Au2BiGaO4 (P-3m1, No. 164) was studied in MACE-MPA-0 (machine-learned potential), where its lowest Γ-point phonon frequency excluding acoustic modes (imaginary reported as negative) equals 33.92 1/cm.